DFT results

AlH(EtCp) adsorbed on Al-terminated RuAl(100) was studied in rev-vdW-DF2, where its adsorbate net charge from Bader charge analysis equals 0.12 e, its work function shift on adsorption at 1 adsorbate per 1.07 nm² equals -0.27 eV and its maximum harmonic vibrational wavenumber of the adsorbate equals 3131 cm^-1.
Si(CH₃)₃(OH) on the (110) surface of molybdenum was studied in detailed balance with unit sticking on r2SCAN+rVV10//rev-vdW-DF2 (remark: the same calculation in rev-vdW-DF2 missed its lab check on binding energies), where its log10 of the desorption rate constant in s⁻¹ at 200 °C equals 4.9, its log10 of the desorption rate constant in s⁻¹ at 300 °C equals 6.9 and its log10 of the desorption rate constant in s⁻¹ at 400 °C equals 8.3.
The reaction O-H* + GeH4 → O-GeH3* + H2 on a-Al₂O₃ slab with 7.2 surface OH per nm² (simulation cell cross-section 1.11 nm²) was studied in ωB97M-V//r2SCAN+rVV10 (remark: not checked against measurements; one patch of a glass that a learned potential made; other bonds change too; the slab has a lower form), where its adsorbed-product state energy with respect to the isolated reactants equals -0.27 eV, its reaction energy from the separated reactants to the separated products equals -0.18 eV and its energy required to desorb the gaseous product equals 0.10 eV.
Within HSE06, a Co atom occupying a Hf lattice site in m-HfO₂ (charge +1, spin 1, about C1 symmetry, nucleus: O with 1 Co at 1.97 Å and 2 Hf at 2.36 to 2.37 Å, 1.97 Å from the atom with the most spin) (remark: a lower, rearranged state exists; the ground state is unsure) is found to have a principal component of A(¹⁷O) with the smallest absolute value of 36.1 MHz, an intermediate-magnitude principal value of the ¹⁷O hyperfine tensor of 37.3 MHz, a ¹⁷O HFC principal value Aii (greatest in magnitude) of -160 MHz and a core correction A1c to the ¹⁷O Fermi-contact hyperfine coupling of 55.7 MHz.
the gas-phase reaction RuO4 + Si(NH2)3 → RuO3 + Si(O)(NH2)3 (second reactant: a molecular model of a K centre, which is a threefold Si with an unpaired electron; surface modeled: silicon nitride) was studied in PW6B95-D3(BJ)//ωB97X-D3(BJ) (remark: not checked against measurements; the pair has a much lower bound form, so the molecule may stay on the site instead), where its enthalpy of reaction at 298 K equals -149.2 kJ mol⁻¹.
Within PBEsol on r2SCAN+rVV10 geometries, a freestanding anatase (I41/amd) TiO₂ (110) slab with 18 cation layers (without adsorbed species) (remark: not checked against measurements; these methods wrongly put other TiO2 phases below rutile) is found to have an E − E_bulk(rutile, P42/mnm) of 147.6 meV per cation and a ΔE_bulk of the parent crystal vs. rutile (P42/mnm) of -63.4 meV per cation.
the Σ11 (113)[1-10] symmetric tilt grain boundary in fcc Ir (tension ⊥ GB, T = 0 K, fixed lateral cell, 22-site bicrystal, min. width 2.7 Å, GB–GB distance 13 Å, E_cut 450 eV, ε vs. clean bicrystal length, tension > 0) was studied in r2SCAN (remark: not fully relaxed), where its tensile stress at 9% strain equals 19.8 GPa.
Within B3LYP-D4/C-PCM with no outer waters, [NiCl(H₂O)₅]⁺ in aqueous solution (octahedral, S = 1) is found to have a Ni–Cl bond length of 2.362 Å, a d_min(Ni–OH2) of 2.101 Å and a longest Ni–O(H2O) bond of 2.109 Å.
Ge on Si's site next to a vacancy of Si in β-Si3N4 (space group P63/m) (charge -1, spin 1/2, about C1 symmetry, nucleus: Si with 4 N at 1.69 to 1.75 Å, 1.69 Å from the atom with the most spin) was studied in DD-PBE0 on HSE06 geometries (remark: the isotropic part lacks core polarization), where its ²⁹Si isotropic hyperfine coupling constant equals 27.3 MHz and its ²⁹Si anisotropic HFCC A_aniso (A∥ = A_iso + 2A_aniso) equals -1.59 MHz.
the gas-phase reaction MoOCl4 + C6H5OH → Mo(OC6H5)(OH)Cl4 (second reactant: a molecular model of a phenolic hydroxyl; surface modeled: an oxidised carbon mask, or a resist) was studied in PW6B95-D3(BJ)//ωB97X-D3(BJ) (remark: not checked against measurements), where its enthalpy of reaction at 298 K equals 18.5 kJ mol⁻¹.
Within r2SCAN ΔSCF on r2SCAN+rVV10 geometries, a Cl atom (in Cl3H2HfO3Zr; bonded to Hf; accepting an H bond from O; one of 3 alike) of the adsorbed product of the step Zr-O-H* + HfCl4 → Zr-O-HfCl3* + HCl (earlier: ZrCl4 binds at O-H and loses Cl as HCl, then H2O replaces the grafted group's Cl with OH, releasing HCl (three times)) on α-cristobalite SiO₂ (101) with silanol number αOH = 4.9 nm⁻² (single silanols) (coverage 0.61 × 10¹⁴ cm⁻²) (remark: its lab check passed, but had no case like this; the product may have lower forms) is found to have a Cl 2p3/2 BE (vs. E_vac of the adsorbate-free surface, one-point calibration to experiment) of 204.72 eV.
Within ωB97M-V//ωB97X-D3(BJ), gas-phase formation of the bare Ga⁺ ion via e⁻ + Ga(O₂CH) → Ga⁺ + O₂CH + 2e⁻ (remark: not checked against measurements) is found to have a reaction threshold energy from thermochemistry at 0 K of 10.73 eV.
the gas-phase protolysis WH2Cp2 + CH3OH → WH2(CH3O)Cp + CpH was studied in ωB97M-V//ωB97X-D3(BJ), where its Eckart tunnelling factor κ at 100 °C for the highest TS equals 3.1, its Eckart tunnelling factor κ at 200 °C for the highest TS equals 2, its Eckart tunnelling factor κ at 300 °C for the highest TS equals 1.6 and its Eckart tunnelling factor κ at 400 °C for the highest TS equals 1.4.
Within DD-r2SCAN, a native Si interstitial in zinc-blende Si₀.₅Ge₀.₅ (ordered alloy, total magnetic moment 0 μB for q = +2 and 1 μB for q = +1) (remark: it has rearranged away from the named sites; one charge is never the lowest (negative U); such values missed their lab check) is found to have a Franck–Condon energy EFC in final charge state +2, from the ground-state geometry of initial charge state +1 of 0.91 eV and a Franck–Condon energy EFC in final charge state +1, from the ground-state geometry of initial charge state +2 of 0.03 eV.
an isolated system of one neutral argon atom and one neutral cadmium atom (zero of energy at infinitely separated atoms, lowest electronic state obtained) was studied in scalar-relativistic LDA (remark: not checked against measurements), where its interatomic potential at 1.3 Å equals 40.19 eV, its interatomic potential at 1.4 Å equals 27.57 eV, its interatomic potential at 1.5 Å equals 18.95 eV, its interatomic potential at 1.6 Å equals 13.06 eV, its interatomic potential at 1.8 Å equals 6.315 eV and its interatomic potential at 2 Å equals 3.125 eV.
Hf(NMe2)4/Ni(111) (molecular adsorbate, areal density 1.20 nm⁻²) was studied in r2SCAN+rVV10, where its Q_Bader(adsorbate), net equals 0.07 e, its adsorbate-induced work function change equals -1.45 eV and its absolute value of the Hirshfeld magnetic moment on the adsorbate equals 0.01 μ_B.